First-principles data

tetragonal intermetallic FeRuIr₂ (space group No. 123) by r²SCAN -> 450 nm reflectance 70 %, 550 nm reflectance 72 %, 633 nm reflectance 71 %, 650 nm reflectance 71 %
Na3Sn4Cl12 (space group Im-3) by r2SCAN+rVV10 -> computed band gap including spin-orbit coupling 0.00 eV
hexagonal intermetallic Hf₃PtAu₂Zn₃ (space group No. 189) by r²SCAN -> unscreened plasma energy of the conduction electrons 3.45 eV, unscreened plasma energy (minimum over polarisation directions) 1.87 eV, lowest plasmon frequency 14.18 eV, solar absorptance at zero transmittance 45 %, daylight transmission at 10 nm thickness 19 %, width of the hyperbolic region 0.00 eV
triclinic C₂₂H₂₄CdCl₂N₈O₂S₂ (space group No. 2) by r2SCAN+rVV10 -> avg. Bader vol. (Cl) 32.3 Å3
orthorhombic intermetallic TaPd₈Al₂ (space group No. 71) by r²SCAN -> Al NQCC (absolute value) 3.75 MHz, Al NQR frequency ν_NQR (highest line) 1.08 MHz
trigonal bismuth scandium osmium oxide (BiScOsO₆) (space group No. 163) by r²SCAN -> total magnetic moment per atom 0.22 μB per atom
tetragonal lanthanum yttrium silver antimonide (LaYAg₂Sb₄) (space group No. 99) by r2SCAN+rVV10 (remark: metallic, and in good metals electrons carry most of the heat) -> bulk modulus divided by modulus of rigidity 1.99, longitudinal speed of sound 3.95 km/s, shear sound velocity 2.17 km/s, average sound speed v_avg 2.41 km/s, θ_Debye 245 K, theoretical minimum κ_L 0.53 W/(m·K)
monoclinic CsCrP₂S₇ (space group No. 5) by r²SCAN -> T_N 7.3 K, MFA critical temperature T_c 21 K, Weiss temperature θ_W -28 K, bandwidth of spin-wave excitations 4.2 meV, maximum spin-wave velocity 3.1 km/s